DFT results

| Compound | Space group | System | Functional | Remark | Result |
|---|---|---|---|---|---|
| Ca6SnO8 | Fm-3m, No. 225 | antisite Sn on the Ca sublattice | HSE06 | further charges may be stable | transition level above valence band (+2/0) 3.29 eV; transition level below conduction band (+2/0) 1.62 eV |
| alpha-quartz SiO2 | P3_221, No. 154 | defect pair of As on the Si site and N on the O site | HSE06 | - | transition level above valence band (+1/0) 1.58 eV; transition level below conduction band (+1/0) 6.20 eV |
| In6MoO12 | R-3 | interstitial O | HSE06 | - | transition level above valence band (0/-2) 2.35 eV; transition level below conduction band (0/-2) 1.32 eV |
| Ba2ZnN2 | I4/mmm, No. 139 | H interstitial | HSE06 | - | transition level above valence band (+1/0) 1.26 eV; transition level below conduction band (+1/0) 0.01 eV |
| Sr2Ge3O8 | C2/m, No. 12 | C on the O site, Wyck. 4i, x/a = 0.09, y/b = 0, z/c = 0.4 | r²SCAN with HSE06 band edges | - | transition level above valence band (+4/+2) 2.65 eV; transition level below conduction band (+4/+2) 2.02 eV; transition level above valence band (+2/+1) 2.70 eV; transition level below conduction band (+2/+1) 1.96 eV; transition level above valence band (-1/-2) 3.90 eV; transition level below conduction band (-1/-2) 0.77 eV |
| Mg3WN4 | Pmn21 | W on Mg's site, site 4b at 0.25 0.33 0.5 | r²SCAN with HSE06 band edges | - | transition level above valence band (+4/+3) 0.97 eV; transition level below conduction band (+4/+3) 3.86 eV; transition level above valence band (+3/+2) 1.70 eV; transition level below conduction band (+3/+2) 3.13 eV; transition level above valence band (+2/+1) 2.21 eV; transition level below conduction band (+2/+1) 2.62 eV |
| monoclinic HfO2 | P2_1/c, No. 14 | defect pair of Ba on the Hf site and Ca on the Hf site | HSE06 | the host may rearrange around Ba_Hf–Ca_Hf(-2) | transition level above valence band (-2/-4) 2.34 eV; transition level below conduction band (-2/-4) 3.34 eV |
| Te3SeO8 | P-1, No. 2 | S on the O site, Wyck. 2i, x/a = 0.32, y/b = 0.36, z/c = 0.07 | r²SCAN+rVV10 with HSE06 band edges | further charges may be stable | transition level above valence band (-2/-4) 2.81 eV; transition level below conduction band (-2/-4) 1.16 eV |
| Na2Te2O5 | C2/c, No. 15 | Sb on the Te site, crystallographic site 8f, atomic coordinates (0.19, 0.41, 0.45) | r²SCAN with HSE06 band edges | - | transition level above valence band (0/-1) 1.47 eV; transition level below conduction band (0/-1) 2.62 eV |
| SrAs2O6 | P-31m, No. 162 | native Sr interstitial | r²SCAN with HSE06 band edges | further charges may be stable | transition level above valence band (+2/0) 3.81 eV; transition level below conduction band (+2/0) 1.78 eV |
| CaInF5 | C2/c, No. 15 | Mg on the In site | HSE06 | further charges may be stable | transition level above valence band (0/-1) 1.82 eV; transition level below conduction band (0/-1) 5.55 eV |
| Ag2BiSbS4 | Imma, No. 74 | Bi monovacancy | r²SCAN with HSE06 band edges | By its imaginary polar vibration the perfect crystal would distort at 0 K, and these numbers are for the undistorted form | transition level above valence band (0/-1) 0.00 eV; transition level below conduction band (0/-1) 1.01 eV; transition level above valence band (-1/-2) 0.00 eV; transition level below conduction band (-1/-2) 1.01 eV; transition level above valence band (-2/-3) 0.01 eV; transition level below conduction band (-2/-3) 1.00 eV |
| Li5La5Si4N12 | P-4b2 | P on Si's site | HSE06 | - | transition level above valence band (+1/0) 3.48 eV; transition level below conduction band (+1/0) 0.06 eV |
| wurtzite InP | - | O on the P site | r²SCAN+rVV10 with HSE06 band edges | - | transition level above valence band (+1/0) 1.04 eV; transition level below conduction band (+1/0) 0.44 eV; transition level above valence band (0/-1) 1.37 eV; transition level below conduction band (0/-1) 0.11 eV |
| orthorhombic BiSbSe3 | Pnma | Sb vacancy | HSE06 | further charges may be stable | transition level above valence band (+1/-3) 0.74 eV; transition level below conduction band (+1/-3) 0.60 eV |
| hexagonal GeO2 | - | defect pair of Si on the Ge site and a Ge monovacancy | r2SCAN | Si_Ge–v_Ge(0) has rearranged away from the named sites; the host may rearrange around Si_Ge–v_Ge(0); the host may rearrange around Si_Ge–v_Ge(-2); Si_Ge–v_Ge can rearrange into a lower defect | transition level above valence band (0/-2) 2.78 eV |